Calculated properties

MACE-MPA-0 (machine-learned potential) gives Mg2ZrTiO6 in P21/c a shear modulus (Hill average) of 85.71 GPa, a Young's modulus (Hill average) of 220.0 GPa, a highest zone-centre vibration of the computed cell of 738.0 cm⁻¹, a Poisson's ratio (Hill average) of 0.283, a longitudinal speed of sound in a polycrystal of 8.131 km/s and a transverse speed of sound in a polycrystal of 4.472 km/s.

r2SCAN gives the (001) surface of orthorhombic VTi₃O₈ in Immm (9.7 Å film) a work function of 5.4 eV.

rVV10 gives an Ag dopant on a Ta site (13-fold site) in tetragonal Ta₂Se in P4/nmm (1 in 16) a density of states within about 0.4 eV of the Fermi level of 0.504 states/eV per atom.

M06-HF predicts that a neutral Mg interstitial in MgCd4SeTe4 in Cm (30-atom cell) has a theoretical gap between filled and empty levels of 4.552 eV.